DFT results

V3B3C (Cmcm); DFT (PBEsol); lowest zone-center optical phonon frequency (negative if imaginary): 143.0 1/cm
tetragonal TiZr2HfN4 (P4mm); PET-OMat-S (machine-learned potential); lowest zone-center optical phonon frequency (negative if imaginary): 113.4 1/cm
BaSrPBr (R3m); DFT (PBEsol); lowest zone-center optical phonon frequency (negative if imaginary): 68.11 1/cm
monoclinic CsAsH2 (Cm); DFT (PBEsol); lowest zone-center optical phonon frequency (negative if imaginary): 63.55 1/cm
trigonal CuCo2Ti3 (P-3m1); EAM (force field); lowest zone-center optical phonon frequency (negative if imaginary): 113.8 1/cm
tetragonal Sc2YSb3 (I4/mmm); DFT (PBEsol); lowest zone-center optical phonon frequency (negative if imaginary): 56.12 1/cm
tetragonal Ga5Hf2 (P4/mbm); DFT (PBEsol); lowest zone-center optical phonon frequency (negative if imaginary): 53.88 1/cm
cubic Cu2Co (Fm-3m); MACE-MPA-0 (machine-learned potential); lowest zone-center optical phonon frequency (negative if imaginary): 152.2 1/cm
tetragonal Zn4TaZr5 (P4/mmm); DFT (PBEsol); lowest zone-center optical phonon frequency (negative if imaginary): 55.41 1/cm
tetragonal AlNi2Mo (P4/mmm); MACE-MPA-0 (machine-learned potential); lowest zone-center optical phonon frequency (negative if imaginary): 119.2 1/cm
Pt4CuSn (C2/m); DFT (PBEsol); lowest zone-center optical phonon frequency (negative if imaginary): 61.16 1/cm
tetragonal Zr4Mg5 (I4/mmm); DFT (PBEsol); lowest zone-center optical phonon frequency (negative if imaginary): 109.5 1/cm
hexagonal BiSnSc4N2 (P-6m2); PET-OMat-S (machine-learned potential); lowest zone-center optical phonon frequency (negative if imaginary): 49.32 1/cm
tetragonal Ni5Pt2 (I4/mmm); MEAM (force field); lowest zone-center optical phonon frequency (negative if imaginary): 71.16 1/cm
tetragonal Sn4Ag (P4/nbm); DFT (PBEsol); lowest zone-center optical phonon frequency (negative if imaginary): 36.99 1/cm
monoclinic Cd2Sr3P4 (C2/m); PET-OMat-S+D3(BJ) (machine-learned potential); lowest zone-center optical phonon frequency (negative if imaginary): 81.88 1/cm